Simulation summary

crystal & symmetry & system & method & result \\
\hline
CsAuP & Cmce & - & HSE06 & theoretical minimum direct band gap 1.97 eV \\
Pb$_{3}$O(OH)$_{2}$I$_{2}$ & C2/m & - & r²SCAN & calculated density 6.32 g/cm³; energy above the convex hull of competing phases 15 meV atom⁻¹; E$_{coh}$ 3.50 eV atom⁻¹ \\
monoclinic Na₂FeScS₄ & P2/m, No. 10 & - & r²SCAN & total magnetic moment per atom 0.00 μB per atom \\
CuSi$_{2}$N$_{3}$ & Cmc2$_{1}$ & - & HSE06 & theoretical minimum direct band gap 3.79 eV; calculated density 4.52 g/cm³; energy above the convex hull of competing phases 106 meV atom⁻¹ \\
W$_{5}$CrP$_{2}$ & P-4m2 & - & r²SCAN & K$_{0}$ 259 GPa \\
lithium zinc germanate (Li$_{2}$ZnGeO$_{4}$) & Pmn2$_{1}$ & - & HSE06 & theoretical electronic band gap 5.04 eV \\
Nb2VCAs & Cmcm & - & r²SCAN & volume per atom 14.0 Å³ per atom \\
Li3Si & P63/mmc & - & r²SCAN & ΔH$_{f}$ -0.15 eV atom⁻¹ \\
HfHg & Imma & - & r²SCAN & ΔH$_{f}$ -0.04 eV atom⁻¹ \\
Fe$_{8}$C & I4/mmm & - & r²SCAN & volume per atom 11.2 Å³ per atom \\
NaW$_{2}$O$_{6}$ & Cmcm & - & r2SCAN+U & maximum local magnetic moment 0.08 μ_B; magnetisation μ$_{0M}$ 0.01 T; spin polarization ratio at the Fermi energy (absolute value) 5 %; energetic preference for ferromagnetism over the lowest-lying alternative ordering 5 meV per magnetic atom \\
KIrO$_{4}$ & I4$_{1}$/a & - & r²SCAN & maximum local magnetic moment 0.55 μ_B; magnetisation μ$_{0M}$ 0.00 T; energetic preference for ferromagnetism over the lowest-lying alternative ordering -8 meV per magnetic atom \\
TlPbCuO$_{2}$ & P-1 & - & r2SCAN+rVV10 & theoretical electronic band gap 0.30 eV \\
NaFe$_{4}$S$_{4}$ & Cmmm & - & r2SCAN+rVV10 & maximum local magnetic moment 3.07 μ_B; magnetisation μ$_{0M}$ 0.00 T; spin polarization ratio at the Fermi energy (absolute value) 0.0 %; energetic preference for ferromagnetism over the lowest-lying alternative ordering -165 meV per magnetic atom \\
Li4Ni3NbO8 & R-3m & - & r²SCAN & calculated density 4.91 g/cm³; energy above the convex hull of competing phases 52 meV atom⁻¹; E$_{coh}$ 5.03 eV atom⁻¹; electronic DOS g(E$_{F}$) 0.23 per eV per atom \\
iron mononitride (FeN) & P6$_{3}$mc & double counting: following, kelvin: 600 & PBEsol+DMFT at 600 K & magnetic-ion contribution to the states at the poorer edge of the DMFT gap (0 if there is no gap or a wide band sets it) 64 % \\